| Crystal | Case | Method | Remark | Result |
|---|---|---|---|---|
| substitutional defect H_Te in an unsupported 2H-MoTe2 sheet one monolayer thick | - | dielectric-dependent range-separated hybrid r2SCAN | such values missed their lab check | (+/0) charge transition level above the VBM 0.58 eV; (+/0) charge transition level below the CBM 1.33 eV; absolute (+1/0) transition level (vacuum level = 0) -4.82 eV; (0/-) charge transition level above the VBM 1.25 eV; (0/-) charge transition level below the CBM 0.65 eV; absolute (0/-1) transition level (vacuum level = 0) -4.15 eV |
| zinc-blende Si0.5Ge0.5 | silicon interstitial, an ordered alloy, net spin 1 μB at charge +1 and 0 μB at charge 0 | hybrid DFT (HSE06) | one charge is never the lowest (negative U) | (+/0) charge transition level above the VBM 0.10 eV; (+/0) charge transition level below the CBM 0.99 eV |